inward diffusion of N at the Si/Ti-terminated TiSi(210) surface, axes b < c < a, 1.0 N atoms/nm², from its most stable site up to 2.15 Å deep to that 2.15 to 4.3 Å deep; r2SCAN+rVV10 on rescaled rev-vdW-DF2 geometries (remark: not checked against measurements); overall energy barrier without zero-point correction: 1.49 eV
oxygen-vacancy–sulfur complex near the interface of an amorphous SiO2 film on amorphous InGaZnO4, 1.3 angstroms inside the InGaZnO4 (amorphous) from interface 1; TASK (remark: one site in one model; a metastable level in HSE06; the glass itself may hold the carrier; the passivant doesn't stay bonded at the defect; includes a wider rearrangement of the stack; an unsure charge correction; its depth differs with its charge; the same calculation in HSE06 missed its lab check); thermodynamic charge-state transition energy (+6/+5) measured from the valence band top of amorphous InGaZnO4: 2.06 eV
ordered Hf0.5Zr0.5O2 (Pc, no. 7), pair made of a lanthanum atom occupying a hafnium lattice site and an yttrium atom occupying a zirconium lattice site, polar orthorhombic phase, Hf and Zr in alternate (001) planes, charge -1, spin 1/2, about C1 symmetry, nucleus: Hf with 7 O at 2.07 to 2.20 Å, 2.13 Å from the atom with the most spin; r2SCAN on HSE06 geometries (remark: this charge is never the stable one; the defect's images may have set the spin's place); site spin magnetisation (Voronoi-cell integration): -0.008 electrons
a Ge dangling bond (backed by two Ge and one Si) near the interface of SiO2 on relaxed Si0.25Ge0.75(001), 0.5 Å into the Si0.25Ge0.75 from interface 2, total charge 0, reaction: Ge• + HCl → Ge-Cl + H; r2SCAN+rVV10 (remark: one path at one site in one model; the released atom ends up bonded, not free; not checked against measurements); formation energy of the final state from the neutral dangling bond and gas-phase HCl: -0.53 eV
the reactant complex of the gas-phase insertion Ta(CH3)3Cl2 + SiHCl → Ta(SiHClCH3)(CH3)2Cl2, singlet; PBE0-D3(BJ)//ωB97X-D3(BJ) (remark: not checked against measurements); ΔH(298 K) relative to separated reactants: -88.7 kJ mol⁻¹
pristine InP (110) facet, surface In atom (bonded to 3 P, and to C of the adsorbate; level with the adsorbate-free surface's top heavy atom) beside the adsorbed product of the step AlMe3 → AlMe2* + Me*, 0.68 nm⁻² coverage; r2SCAN ΔSCF on r2SCAN+rVV10 geometries (remark: its lab check passed, but had no case like this; its calibration, in a metal, may not carry over; the product may have lower forms); In 3d5/2 core-level binding energy (CLBE, from the surface's pre-adsorption vacuum level, aligned to one measured peak): 448.90 eV
rutile TiO2, tantalum atom occupying a titanium lattice site, charge 0, spin 1/2, about C2v symmetry, nucleus: Ti with 6 O at 1.86 to 2.03 Å, 2.86 Å from the atom with the most spin, the lower in isotropic coupling's size of 2 such; DD-PBE0 on HSE06 geometries (remark: hardly checked against measurements for such a metal; the defect's images may have set the spin's place; much of the isotropic part may be the PAW potential's error; the orbital term is left out, and may be large); isotropic part of the ⁴⁷Ti hyperfine tensor: 3.09 MHz
Si–Ge bond oxidation reaction between SiH2(OH)-GeH3 (cluster representation of SiGe) and the aqueous H2O2/HCl system, multi-step oxidation pathway, 3 extra explicit waters, 1 mol L⁻¹ pre-associated etchant; r2SCAN-D4/SMD//B3LYP-D4 (remark: this method missed its lab check; ωB97M-V's barriers for Ge and SiGe are far above those from measured etch rates); ΔG‡(25 °C, largest rise from reactants or any earlier minimum): 47.2 kJ mol⁻¹; log10 of the Eyring rate constant per bond (s⁻¹) at 25 °C and 1 M preassociated etchant: 4.5
the reaction Si3H8* → SiH3SiHSiH3* + H* on Co/Si-terminated CoSi(100) precovered with 13.7 Si per nm², 1.17 nm² cell; RPBE//rev-vdW-DF2 (remark: it binds differently on the clean surface; the clean surface's value is doubtful); E_TS(covered) − E_TS(clean), both relative to the gas phase: 2.63 eV
single H_Ti substitution 4.2 Å below the (100) surface of TiN, H sitting off-center within the vacancy, E_f of the vacancy included; RPBE on rescaled rev-vdW-DF2 geometries (remark: the same calculation in rev-vdW-DF2 missed its lab check on pure metals; run without spin, though it may be magnetic); energy to substitute H for Ti, with H from ½ H2(g) and Ti returned to Ti(s): 3.44 eV
PH3/Ge(111)-(2×2) adatom/rest-atom reconstruction (bare), coverage 0.60 × 10¹⁴ cm⁻², molecular state; RPBE-D3//r2SCAN+rVV10 (remark: the same calculation in r2SCAN+rVV10 missed its lab check); adsorption energy, defined as E(adsorbate/surface) − E(surface) − E(free adsorbate): -0.28 eV
adsorbate-free GaN(10-10), ordered monolayer of the sulfonic acid C12H26O3S (R-SO3H → RSO3* + H*, R = dodecyl, H* on a surface anion), surface density 4.06 molecules per nm², 2 in each cell; BEEF-vdW on rev-vdW-DF2 geometries (remark: this kind of calculation missed its lab check; such changes were mostly too negative); surface-dipole contribution to the work function change on coating (vacuum-level step, no band bending): 0.03 eV